Simulation summary

Crystal & Case & Theory & Remark & ΔE$_{seg}$ for the most stable segregation site, bulk Mo substitutional reference (negative = attractive) [eV] \\
\hline
bcc Mo bicrystal with Bi at its Σ3 (110) twist boundary & solute coverage of one atom per 0.84 nm² & DFT-r2SCAN & this method missed its lab check & -0.32 \\